Simulation summary

2H-MoSe2 (P63/mmc) with V on 12.5% of the Mo sites (2.0×10²¹ cm⁻³), bulk layered crystal, periodic array of neutral dopants, at the undoped r2SCAN+rVV10 lattice, no spin-orbit coupling by LAK on r²SCAN+rVV10 geometries (remark: not checked against measurements) -> mean energy of the majority-spin V d level in the conduction band (above the valence band edge) 1.48 eV, bottom of the majority-spin V d level in the conduction band (above the valence band edge) 0.900 eV, top of the majority-spin V d level in the conduction band (above the valence band edge) 2.51 eV, filling of the majority-spin V d level in the conduction band 0.0 %, share on V of the majority-spin V d level in the conduction band 39 %